DFT results

crystal & space group & system & method & result \\
\hline
TiNb3CN3 (11-20) surface & R3m, #160 & 6.2 Å film & PBEsol & surface energy 2.78 J/m2 \\
SnGe2 (0 0 1) surface & Imma, #74 & 6.0 Å film, hydrogen-capped & HSEsol & theoretical band gap 1.36 eV \\
BaGaBi & P3m1, #156 & - & r2SCAN & mean electron effective mass 0.28 m_e \\
SrLa5In6 & Immm & - & r2SCAN & lattice constant a 5.602 Å; lattice constant b 7.946 Å; lattice constant c 16.89 Å \\